DFT results

MgZnTe2 (Pna21) was studied in PET-OMAD-S (machine-learned potential), where its ΔHf equals -0.60 eV per atom.

AlB3PSbAs2 (Cm) was studied in PET-MAD-S 1.6 (machine-learned potential), where its ΔHf equals 0.07 eV per atom.

Within PET-OMAD-S+D3(BJ) (machine-learned potential), a two-dimensional crystal of Sb₂STe₂ (#10) (1 monolayer) is found to have a ΔHf of -0.04 eV per atom.

Within LDA, B₄P₃As (#156) (remark: doubtful: it includes the strain energy of another functional's geometry) is found to have a ΔHf of -0.32 eV per atom.

CrW (#74) was studied in r2SCAN+rVV10, where its ΔHf equals 0.19 eV per atom.

MoNiO₄ (#63) was studied in r²SCAN, where its ΔHf equals -1.83 eV per atom. As measured, MoNiO4 (C2/m) has a formation enthalpy of -251.3 kcal/mol (298 K).

Within optPBE-vdW, Pt₃NiV₂Si₆ (#42) (remark: doubtful: it includes the strain energy of another functional's geometry) is found to have a ΔHf of -0.30 eV per atom.

A two-dimensional crystal of Sn₂ZrSSe₅ (#8) (1 monolayer) was studied in rVV10, where its ΔHf equals -0.55 eV per atom.

Within WC, pyrite-type GeN₂ (remark: doubtful: it includes the strain energy of another functional's geometry) is found to have a ΔHf of 0.08 eV per atom.

CaTl2Br4 (C2/m) was studied in SevenNet-0 (machine-learned potential), where its ΔHf equals -1.49 eV per atom.

Pt₂Ti₂S₃Se₅ (#6) was studied in HSE06+D3(BJ) (remark: doubtful: it includes the strain energy of another functional's geometry), where its ΔHf equals -0.90 eV per atom.

Within AM05, Co2NiAg (P4mm) (remark: doubtful: it includes the strain energy of another functional's geometry) is found to have a ΔHf of 0.22 eV per atom.

PbZr₂Sr₂BaO₉ (#156) was studied in HSE06, where its ΔHf equals -2.86 eV per atom.

Within r²SCAN, ordered PbS₀.₅Se₀.₅ (#8) is found to have a ΔHf of -0.68 eV per atom.

Within HSE06, AgPt₃ (#166) (remark: doubtful: it includes the strain energy of another functional's geometry) is found to have a ΔHf of -0.02 eV per atom.

Within HSE06, Ni₃Pt₂Co (#156) (remark: doubtful: it includes the strain energy of another functional's geometry) is found to have a ΔHf of -0.23 eV per atom.

Within OFR2, Zn₂PdBa (#63) (remark: doubtful: it includes the strain energy of another functional's geometry) is found to have a ΔHf of -0.44 eV per atom.

NaRbCsAs (#186) was studied in LDA (remark: doubtful: it includes the strain energy of another functional's geometry), where its ΔHf equals -0.37 eV per atom.

A sheet of Sn2Se3 (P-3m1) (1 layer) was studied in rVV10, where its ΔHf equals -0.29 eV per atom.

ordered In₃Se₀.₇₅S₀.₂₅ (#166) was studied in r2SCAN+rVV10 (remark: doubtful: it includes the strain energy of another functional's geometry), where its ΔHf equals -0.28 eV per atom.

Within GGA-PBEsol, HfSc5Au8 (Cmmm) is found to have a ΔHf of -0.69 eV per atom.

Within LDA, Co₂Ge₃ (#15) (remark: doubtful: it includes the strain energy of another functional's geometry) is found to have a ΔHf of -0.16 eV per atom.

Within r2SCAN+D3(BJ), TiS₃ (#11) is found to have a ΔHf of -1.24 eV per atom.

Within GGA-PBEsol, Ta₆C₅ (#12) is found to have a ΔHf of -0.72 eV per atom.

Fe₂YLaCSi₂ (#8) was studied in PET-OMat-S (machine-learned potential), where its ΔHf equals -0.64 eV per atom.

MgPd5Al4 (P4/mmm) was studied in PET-MAD-S 1.6 (machine-learned potential), where its ΔHf equals -0.88 eV per atom.

Within GGA-PBEsol, GaIn₈Mg₆ (#148) is found to have a ΔHf of -0.03 eV per atom.

Within LDA, Zr₄AsN₂S (#187) (remark: doubtful: it includes the strain energy of another functional's geometry) is found to have a ΔHf of -1.87 eV per atom.

TiSc₃N₄ (#221) was studied in r2SCAN+rVV10 (remark: doubtful: it includes the strain energy of another functional's geometry), where its ΔHf equals -2.21 eV per atom.

Within HSE06, RuNb₃ (#63) (remark: doubtful: it includes the strain energy of another functional's geometry) is found to have a ΔHf of -0.31 eV per atom.

SnHf₆C (#148) was studied in r²SCAN, where its ΔHf equals -0.40 eV per atom.

Ga₄AuAgPt₂ (#6) was studied in HSE06, where its ΔHf equals -0.48 eV per atom.